According to r2SCAN+rVV10, amorphous SnO₂-doped In₂O₃ (16.5 mol% SnO₂) (remark: a learned potential made the glass) has a ρ of 6.894 g/cm3, a Young's modulus of 113.656 GPa, an avg. CN of cations of 5.662, an average bond length of 2.152 angstrom and a per-atom formation energy of -1.778 eV atom⁻¹.